Calculated properties

crystal	space group	case	method	remark	result
4H-SiC	-	tungsten at the silicon position (W_Si), in its lowest form at each charge	DFT-r2SCAN	not checked against measurements	defect relaxation volume for q = 0 7.9 Å³; slope of the defect formation energy versus biaxial strain in the (001) plane (tensile positive) for charge state 0 -244 meV/%; strain derivative of the defect formation energy under uniaxial tension along [100], charge state 0 -98 meV/%
Mo	Im3̄m	interstitial fluorine atom (Fᵢ), in the lowest form on its migration path	RPBE	the same calculation in PBEsol missed its lab check	V_rel 12.7 Å³